Compound, Symmetry, Functional, Imaginary refractive index k of the film at 365 nm, Film n at 365 nm
CuHg2AlTe4, I-42m, "r2SCAN+rVV10 with the gap of HSE06, with independent particles", 1.28, 2.95
BaPdPtSb2, I4/mmm, "r2SCAN, with independent particles", 1.94, 2.14